DFT results

Calculations on Rh3Mn2V in Pmmm with r²SCAN yield a magnetisation μ_0M of 0.070 T and a spin polarization of the density of states at the Fermi level of 8 %.
With r2SCAN+U, we obtain for melilite-type CoBa2Si2O7 a bulk modulus B_0 of 93 GPa.